First-principles data

According to r2SCAN, the (11-20) surface of In2GaAs3 [P3m1] (4.3 Å film) has an EA of 3.5 eV.
At the PBE+D3 level, the (110) facet of cubic CdS [F-43m, #216] (thickness t = 6.2 Å) shows an EA of 4.1 eV. As measured, CdS (P63mc) has an electron affinity of 4.5 eV.
At the HSE06 level, a sheet of monoclinic Br4CuGa [P2/m, #10] (3 ML) shows an EA of 4.7 eV.
According to r2SCAN, a sheet of 1T-SnSe2 [P-3m1] (5 layers) has an EA of 5.3 eV. Experimentally, SnSe2 (P-3m1) has an electron affinity of 5.18 eV (n-type).
At the r2SCAN level, a sheet of trigonal PtS2 [P-3m1, #164] (1 ML) shows an EA of 4.6 eV.
According to PW91, the (010) surface of Cu2SnS3 [Cc] (5.8 Å film) has an EA of 4.8 eV.
At the PBEsol level, the (100) facet of orthorhombic ordered Sn0.5Ge0.5 [Pmm2, #25] (H-passivated thin film, t = 6.6 Å) shows an EA of 3.6 eV.
According to r2SCAN, the (110) facet of monoclinic AsLiSe2 [C2/m, #12] (thickness t = 16.2 Å) (remark: doubtful: the cells may differ in a second way, such as a distortion that only some of them made, so their differences needn't come from the stated change) has an EA of 4.7 eV.
According to HSE06@PBE, the (100) facet of tetragonal ordered Ge0.5Si0.5O2 [P-421m, #113] (thickness t = 4.3 Å) has an EA of 5.1 eV.
According to PBE, the (110) facet of cubic AlN [Fm-3m, #225] (thickness t = 7.2 Å) has an EA of 3.8 eV. As measured, AlN (P63mc) has an electron affinity of 1.9 eV.
According to PBE+D3(BJ), a sheet of monoclinic Cl3Y [C2/m, #12] (1 ML) has an EA of 3.4 eV.
At the PBE level, the (10-10) facet of hexagonal BaCl2 [P-62m, #189] (thickness t = 20.8 Å) shows an EA of 2.2 eV.